DFT results

When AcRhPO in P4/nmm, #129 is calculated with r²SCAN, the unscreened Drude plasma energy is 3.41 eV, the lowest bare plasma energy over all polarisations is 0.29 eV, the energy of the lowest plasmon mode is 14.77 eV, the total solar absorptance of an opaque surface is 63 %, the light transmittance τv of a 10 nm layer is 41 % and the width of the hyperbolic region is 0.84 eV.
When AgZn2MnS4 in I-42m, #121 is calculated with r²SCAN, the unscreened Drude plasma energy is 2.09 eV, the lowest bare plasma energy over all polarisations is 1.65 eV, the energy of the lowest plasmon mode is 1.47 eV, the spectral width of the transmission window above the plasmon is 0.00 eV, the total solar absorptance of an opaque surface is 76 % and the light transmittance τv of a 10 nm layer is 91 %.
We ran r²SCAN on Y3MgN in Pmmm, #47 and found that its unscreened Drude plasma energy is 2.78 eV, its lowest bare plasma energy over all polarisations is 1.49 eV, its energy of the lowest plasmon mode is 3.16 eV, its spectral width of the transmission window above the plasmon is 0.00 eV, its quasi-static Q_LSPR (−ε1/ε2) at 633 nm is 0.06 and its total solar absorptance of an opaque surface is 47 %.
We ran r²SCAN on Pd4Al3 in R-3, #148 and found that its unscreened Drude plasma energy is 5.98 eV, its lowest bare plasma energy over all polarisations is 5.67 eV, its energy of the lowest plasmon mode is 16.99 eV, its quasi-static Q_LSPR (−ε1/ε2) at 633 nm is 1.3, its total solar absorptance of an opaque surface is 28 % and its light transmittance τv of a 10 nm layer is 50 %.
When TaV3Ga2 in C2/m, #12 is calculated with r²SCAN, the unscreened Drude plasma energy is 2.31 eV, the lowest bare plasma energy over all polarisations is 2.23 eV, the energy of the lowest plasmon mode is 19.10 eV, the total solar absorptance of an opaque surface is 42 %, the light transmittance τv of a 10 nm layer is 19 % and the width of the hyperbolic region is 0.00 eV.
We ran r²SCAN on YScPdAg in F-43m, #216 and found that its unscreened Drude plasma energy is 5.50 eV, its energy of the lowest plasmon mode is 11.60 eV, its quasi-static Q_LSPR (−ε1/ε2) at 633 nm is 0.55, its total solar absorptance of an opaque surface is 39 %, its light transmittance τv of a 10 nm layer is 52 % and its mean ε2 over 800–2500 nm (interband only, no Drude term) is 14.
We ran r²SCAN on Sc2ZnAl3 in Fmmm, #69 and found that its unscreened Drude plasma energy is 4.26 eV, its lowest bare plasma energy over all polarisations is 4.00 eV, its energy of the lowest plasmon mode is 14.73 eV, its total solar absorptance of an opaque surface is 45 %, its light transmittance τv of a 10 nm layer is 28 % and its width of the hyperbolic region is 0.00 eV.
We ran r²SCAN on ordered Au3In0.75Ga0.25 in P4/mmm, #123 and found that its unscreened Drude plasma energy is 7.60 eV, its lowest bare plasma energy over all polarisations is 7.35 eV, its quasi-static Q_LSPR (−ε1/ε2) at 633 nm is 1.3, its total solar absorptance of an opaque surface is 23 %, its light transmittance τv of a 10 nm layer is 36 % and its width of the hyperbolic region is 0.00 eV.
When AuZr4N3 in P63/mmc, #194 is calculated with r²SCAN, the unscreened Drude plasma energy is 3.69 eV, the lowest bare plasma energy over all polarisations is 2.56 eV, the energy of the lowest plasmon mode is 14.79 eV, the quasi-static Q_LSPR (−ε1/ε2) at 633 nm is 0.49, the total solar absorptance of an opaque surface is 34 % and the light transmittance τv of a 10 nm layer is 29 %.
We ran r²SCAN on BaMgRhAl2 in P4/mmm and found that its unscreened Drude plasma energy is 2.64 eV, its lowest bare plasma energy over all polarisations is 2.40 eV, its energy of the lowest plasmon mode is 11.88 eV, its total solar absorptance of an opaque surface is 57 %, its light transmittance τv of a 10 nm layer is 28 % and its width of the hyperbolic region is 0.00 eV.
We ran r²SCAN on Zr2PtGa2 in C2/m, #12 and found that its unscreened Drude plasma energy is 3.19 eV, its lowest bare plasma energy over all polarisations is 2.60 eV, its energy of the lowest plasmon mode is 15.84 eV, its total solar absorptance of an opaque surface is 45 %, its light transmittance τv of a 10 nm layer is 28 % and its width of the hyperbolic region is 0.00 eV.
We ran r²SCAN on Y2Au6In in P-3m1 and found that its unscreened Drude plasma energy is 4.75 eV, its lowest bare plasma energy over all polarisations is 4.22 eV, its energy of the lowest plasmon mode is 10.61 eV, its quasi-static Q_LSPR (−ε1/ε2) at 633 nm is 0.70, its total solar absorptance of an opaque surface is 30 % and its light transmittance τv of a 10 nm layer is 29 %.
When Sr2Pd4CuAs3 in P-4m2, #115 is calculated with r²SCAN, the unscreened Drude plasma energy is 4.00 eV, the lowest bare plasma energy over all polarisations is 3.06 eV, the energy of the lowest plasmon mode is 13.45 eV, the quasi-static Q_LSPR (−ε1/ε2) at 633 nm is 0.13, the total solar absorptance of an opaque surface is 46 % and the light transmittance τv of a 10 nm layer is 40 %.
When BaCu2P2 in I4/mmm, #139 is calculated with r²SCAN, the unscreened Drude plasma energy is 2.40 eV, the lowest bare plasma energy over all polarisations is 1.97 eV, the energy of the lowest plasmon mode is 14.20 eV, the total solar absorptance of an opaque surface is 58 %, the light transmittance τv of a 10 nm layer is 30 % and the width of the hyperbolic region is 0.18 eV.
When Mg5Rh3 in Cmmm is calculated with r²SCAN, the unscreened Drude plasma energy is 3.75 eV, the lowest bare plasma energy over all polarisations is 2.95 eV, the energy of the lowest plasmon mode is 14.15 eV, the quasi-static Q_LSPR (−ε1/ε2) at 633 nm is 0.52, the total solar absorptance of an opaque surface is 36 % and the light transmittance τv of a 10 nm layer is 31 %.
We ran r²SCAN on Sr2AgSn in Fm-3m and found that its unscreened Drude plasma energy is 3.59 eV, its energy of the lowest plasmon mode is 7.50 eV, its quasi-static Q_LSPR (−ε1/ε2) at 633 nm is 0.11, its total solar absorptance of an opaque surface is 50 %, its light transmittance τv of a 10 nm layer is 33 % and its mean ε2 over 800–2500 nm (interband only, no Drude term) is 15.